Relaxed structures from a DFT study of the aqueous cleavage of the Si-O bond of Si(OH)2F-OSi(OH)3 (a cluster model of SiO2) by HF2⁻; 3 further explicit waters

They can include metastable forms and fragments. Learned potentials proposed many of the starting structures.

The reactants' complex (3 F, 12 H, 9 O and 2 Si atoms, charge -1, singlet), relaxed in B3LYP-D4 in a continuum of water:
26
pbc="F F F"
O 0.323 2.903 2.072
Si -0.023 1.846 0.881
O -0.604 2.646 -0.411
O -1.112 0.813 1.524
O 1.337 1.04 0.459
Si 2.104 -0.284 -0.056
O 2.251 -0.371 -1.662
O 1.432 -1.634 0.542
F 3.616 -0.156 0.478
F 0.003 -0.556 -3
F -1.466 1.086 -2.387
O -2.513 -0.486 -0.298
O -0.755 -2.467 -1.116
O 0.021 -1.391 2.762
H 1.1 3.475 1.988
H -0.899 2.12 -1.194
H -1.693 0.308 0.873
H 1.428 -0.432 -2.214
H 0.964 -1.592 1.429
H -0.737 0.287 -2.704
H -2.39 0.094 -1.075
H -1.95 -1.271 -0.514
H -0.517 -1.939 -1.905
H 0.003 -2.325 -0.512
H -0.449 -0.571 2.486
H 0.526 -1.144 3.553
